Calculated properties

[r2SCAN+rVV10] zinc-blende CaTe, (110)-oriented surface: valence band maximum below the vacuum level = 5.4 eV
[r2SCAN+rVV10] CdSb2O6 in P-31m, (0001) surface: valence band maximum below the vacuum level = 7.4 eV
[r2SCAN+rVV10] Cr2F5 in C2/c, (100)-oriented surface: valence band maximum below the vacuum level = 5.0 eV
[r2SCAN+rVV10] sulvanite-type Cu3TaSe4, (100)-oriented surface: valence band maximum below the vacuum level = 4.7 eV
[DFT (r2SCAN)] ZnMnO3 in R-3, (0001) surface: valence band maximum below the vacuum level = 6.1 eV
[DFT (r2SCAN)] Ra5Ta4O15 in P-3m1, (0001)-oriented surface: valence band maximum below the vacuum level = 4.8 eV
[DFT (r2SCAN)] Ga2SbP in I-42d, (110) surface: valence band maximum below the vacuum level = 5.1 eV
[r2SCAN+rVV10] Ho2CF2 in P-3m1, (0001)-oriented surface (remark: 4f levels left out): valence band maximum below the vacuum level = 4.1 eV